{"formula": "orthorhombic GeSe(001) on top of zinc-blende AlSb(110)", "xc": "r2SCAN+rVV10 with HSE06 band edges", "valence-band offset (GeSe minus AlSb) [eV]": -0.09, "conduction-band offset (GeSe minus AlSb) [eV]": -0.31}
{"formula": "crystalline Ta3Pt on amorphous Al2O3 with 2 O/nm² between them", "xc": "r²SCAN", "remark": "a learned potential made the glass", "Φ_m of the separated electrode [eV]": 4.694, "unrelaxed work of adhesion [J/m^2]": 3.019}
{"formula": "orthorhombic SiSe2(100) covered by tetragonal YSi2(103)", "xc": "r2SCAN+rVV10", "remark": "this method failed a lab check: work of separation", "ideal work of separation [J/m^2]": 0.28}
{"formula": "Pm-3m LaAlO3(110), distorted by relaxation, on graphene", "xc": "r2SCAN+rVV10", "remark": "an idealized interface; this method failed its lab check", "ion-relaxed inverse interfacial capacitance C_i⁻¹ [m²/F]": 8.5, "interface contribution to EOT (relaxed ions) [Å]": 2.9}